Computed values

| Crystal | Symmetry | Theory | Result |
|---|---|---|---|
| MnAu₃Al | #63 | DFT-r2SCAN | calculated energy gap 0.00 eV |
| Rb₂YbMgAs₂ | #115 | r2SCAN+rVV10 | number of electrons in occupied 4p states per Rb atom 6.0; occupied Rb 4p band center relative to the valence band maximum -13.38 eV; number of electrons in occupied 5d states per Yb atom 2.0; number of electrons in occupied 4f states per Yb atom 13.8; occupied Yb 4f band center relative to the valence band maximum -0.06 eV; number of electrons in occupied 4s states per As atom 1.6 |